First-principles data

magnesium zinc palladium oxide MgZn7Pd2O10 in P-4m2; DD-r²SCANH with spin-orbit coupling; calculated VBM–CBM gap 2.5 eV
lead platinum sulfide PbPtS in P2_13; r²SCAN+rVV10; G-modulus 56 GPa; elastic modulus 145 GPa
Ni-Cu-Be compound NiCu5Be7 in R3m, (10-14) surface plane, no spin; r²SCAN; surface energy 2.3 J/m2
LiMgPtAuSb2 in Pmm2; r²SCAN+rVV10, for the best-conducting or the mean polarisation (remark: above a zero of ε1 at 2.35 eV that is too damped to count); first plasmon energy Ep (best-conducting or mean polarisation) 14.59 eV
LiSrGa2AlN4 in P4_2/m; r²SCAN+rVV10; net spin moment 0.0 μB/atom
Hf(CN2)2 in Pbcn; HSE06; calculated minimum direct band gap 3.85 eV; bandgap calculated with spin–orbit coupling (SOC) 3.86 eV
magnesium hafnium nitride MgHf2N3 in P-3m1; r²SCAN, for the best-conducting or the mean polarisation; photon energy at which the imaginary part of the interband dielectric function reaches 1 (highest-conductivity polarization or polarization average) 1.61 eV; first plasmon energy Ep (best-conducting or mean polarisation) 1.65 eV
bismuth ruthenium fluoride BiRuF6 in R-3; r²SCAN; atomic volume 15 Å3/atom
CaLa2Te4 in I-42d; HSE06; calculated VBM–CBM gap 1.8 eV
LuMg2S3 in P-3m1; r²SCAN; G-modulus 55 GPa; elastic modulus 137 GPa
ZnPtO2 in P42/mmc; r²SCAN; atomic volume 12 Å3/atom
Ag3Br in Pmma; rev-vdW-DF2; calculated density 7.75 g/cm³; energy relative to competing phases 49 meV atom⁻¹; total density of states (TDOS) at EF 0.19 per eV per atom
YFe4P12 in Im-3; r²SCAN; G-modulus 127 GPa; elastic modulus 303 GPa
CsKCdSiTe4 in C2/c; HSE06; calculated minimum direct band gap 1.73 eV; calculated density 4.27 g/cm³; energy relative to competing phases 18 meV atom⁻¹
InSiAsSe in R3m; r²SCAN+rVV10; net spin moment 0.0 μB/atom
cesium nickel oxide Cs3NiO3 in P2_1/c; r²SCAN+U; formation energy from the elements -1.3 eV/atom